compound & space group & system & theory & remark & result & expt. \\
\hline
AlPt$_{6}$La$_{2}$ & P-3m1, trigonal & (0001)-oriented surface & DFT-r2SCAN & on (0001), S next to La, H to La and Pt & kinetic barrier to dissociation of surface-bound H$_{2}$S with the r2SCAN meta-GGA 0.38 eV; E$_{TS}$(H$_{2}$S dissociation, r²SCAN) -0.043 eV & - \\
Bi$_{2}$O$_{6}$S & C2/c, monoclinic & H interstitial (H$_{\mathrm{i}}$) & r2SCAN+rVV10, against HSE06's band edges & - & trap depth of the deepest defect level, relative to the nearest band edge 0.92 eV; donor CTL below the CB minimum 0.92 eV; energy of the defect's acceptor level (E$_{VBM}$ = 0) 3.12 eV; formation energy of interstitial H⁺ with the Fermi level at the valence band maximum -1.26 eV & - \\
InIrBa$_{3}$ & Pnma, orthorhombic & - & DFT-r2SCAN & - & total magnetic moment per atom 0.00 μ_B/atom & - \\
Si2Te & P-1 & - & r2SCAN+U+rVV10 & - & ΔE$_{f}$ 0.20 eV atom⁻¹ & - \\
Zn$_{8}$Mg$_{24}$Te$_{31}$S & R3m, rhombohedral & - & HSEsol & - & theoretical SOC-corrected band gap 2.37 eV; ρ 4.20 g/cm3; energy above the lowest-energy combination of other phases 22 meV/atom & - \\
CrPdTe$_{4}$ & P2/m, monoclinic & - & r2SCAN+rVV10 & - & exfoliation energy per unit area 29.88 meV Å⁻² & - \\
rhombohedral SnCdO$_{3}$ & - & - & r2SCAN+rVV10 & - & bulk modulus B 157 GPa & SnCdO3 (phase not stated): bulk modulus = 185 GPa \\
Li2TlBr5 & Cm & - & r2SCAN+rVV10 & - & bulk modulus B 10 GPa & - \\
Rh$_{13}$Ru$_{3}$ & Amm2, orthorhombic & - & DFT-r2SCAN & - & ρ 12.46 g/cm3; energy above the lowest-energy combination of other phases 19 meV/atom; E$_{coh}$ per atom 5.59 eV atom⁻¹; D(E$_{F}$) 1.14 per eV per atom & - \\
AuCa$_{2}$N & Cmcm, orthorhombic & - & DFT-r2SCAN & - & ρ 6.16 g/cm3; energy above the lowest-energy combination of other phases -39 meV/atom; E$_{coh}$ per atom 4.02 eV atom⁻¹; D(E$_{F}$) 0.07 per eV per atom & - \\
6R-TaS$_{2}$ & - & - & r2SCAN+rVV10 & - & sliding barrier ΔE$_{slide}$ 2.25 meV Å⁻²; barrier height for layer gliding (at the higher-barrier gap where there are two) 2.55 meV Å⁻² & - \\
X2-Lu$_{2}$SiO$_{5}$ & C2/c, monoclinic & Ti-for-Lu substitution (TiLu) & the study of a defect in HSE06 (with r2SCAN's lattice and size correction) & - & HSE06 donor ionization energy 2.84 eV; acceptor transition level of the defect above the valence band maximum (HSE06) 5.42 eV; distance of the deepest charge transition level from the closer band edge, calculated with HSE06 2.84 eV & - \\
SrCu9Sn4 & I4/mcm & (110) surface & DFT-r2SCAN & - & vacuum work function 3.39 eV & - \\
bixbyite Dy$_{2}$O$_{3}$ & - & (111)-oriented surface & HSE06, as a correction to r2SCAN & 4f levels left out & EA (HSE06) 1.42 eV; HSE06 ionization potential of the most stable surface 6.91 eV & - \\
Zn$_{5}$CuZr & P4/mmm, tetragonal & - & DFT-r2SCAN & - & ΔE$_{f}$ -0.20 eV atom⁻¹ & - \\
Nb$_{2}$Mg$_{3}$O$_{8}$ & R-3m, rhombohedral & - & DFT-HSE06 & - & theoretical band gap E$_{g}$ 6.07 eV & - \\